Within PBEsol, Al3 Ce1 Ni2 (P6/mmm, hexagonal) is found to have a density of states N(E) averaged over approximately E_F ± 0.2 eV of 0.939 states/eV per atom.

Within AM05, Co1 Ni1 Zn1 Zr1 (F222, orthorhombic) (+3% (110) biaxial strain) is found to have a density of states N(E) averaged over approximately E_F ± 0.2 eV of 0.616 states/eV per atom and a mean magnitude of the group velocity on the Fermi surface of 3.447 10⁵ m/s.